Simulation summary

[DFT-PBEsol] Al4 Ni1 Ti1 (Amm2), +1.5% shear strain between [100] and [001]: mean nearest-neighbour distance = 2.571 Å, d_min(Ti–first shell) = 2.692 Å, distance from titanium to the furthest atom in its first coordination sphere = 2.952 Å
[DFT-r2SCAN] Cu1 Pt1 (P3m1), +2.25% biaxial strain in the (0001) plane, other dimensions held: mean nearest-neighbour distance = 2.612 Å, d_min(Pt–first shell) = 2.647 Å, distance from platinum to the furthest atom in its first coordination sphere = 2.920 Å